First-principles data

cubic gold (Au) [Fm-3m, #225], Ir substituting for Au at the (111) coherent twin boundary, relative to the bulk site by RPBE on rescaled r2SCAN geometries (VASP) (remark: not checked against measurements) → E_site at d = 0.0 Å from the fault center (hexagonal layer) 0.055 eV, site energy at 2.4 Å from the fault center (cubic stacking) 0.038 eV